First-principles data

formula & symmetry & theory & result \\
\hline
beta-Zr2N2S & - & r2SCAN meta-GGA & mean Bader effective charge QB of Zr 2.34 e; mean Bader effective charge QB of N -1.69 e; mean Bader effective charge QB of S -1.30 e \\
orthorhombic Ca4Au & Fdd2 & r2SCAN meta-GGA & real part ε1 of the complex permittivity for 633 nm light -9.7; imaginary part of the dielectric constant at a wavelength of 633 nm 5.1 \\
Ti3IrGa2 & P4/mmm & r2SCAN meta-GGA & Fermi-level DOS projected onto Ti 3d orbitals (per eV per Ti atom) 1.03; Fermi-level DOS projected onto Ir 5d orbitals (per eV per Ir atom) 0.46; Fermi-level DOS projected onto Ga 4s orbitals (per eV per Ga atom) 0.020; Fermi-level DOS projected onto Ga 4p orbitals (per eV per Ga atom) 0.16 \\
tetragonal Zn2InGa2 & I4/mmm & r2SCAN meta-GGA & 3d-projected electron count per Zn site in the occupied bands 9.9; DOS-weighted average of E − EF over occupied Zn 3d states -7.79 eV; 5s-projected electron count per In site in the occupied bands 1.6; DOS-weighted average of E − EF over occupied In 5s states -4.48 eV; 5p-projected electron count per In site in the occupied bands 2.0; DOS-weighted average of E − EF over occupied In 5p states -3.56 eV \\
Rb2CuMgF6 & Pmmm & r2SCAN+U & volume per atom 13.5 Å^3/atom \\
Sc2N & P63mc & r2SCAN meta-GGA & unscreened Drude plasma energy 2.29 eV; lowest bare plasma energy over all polarisations 0.39 eV; first (lowest) plasmon energy 12.76 eV; solar absorptance at zero transmittance 55 %; T_lum (film thickness 10 nm) 54 %; width of the hyperbolic frequency range 0.00 eV \\
triclinic Ba2Cu2Te4O11Br2 & P-1 & r2SCAN meta-GGA & minimum Te–O interatomic distance 1.87 Å; minimum Cu–O interatomic distance 1.94 Å; minimum Ba–O interatomic distance 2.86 Å; minimum Cu–Br interatomic distance 3.25 Å \\
tetragonal MnPd5Sb & P4/mmm & r2SCAN meta-GGA & real part ε1 of the complex permittivity for 633 nm light -7.2; imaginary part of the dielectric constant at a wavelength of 633 nm 26 \\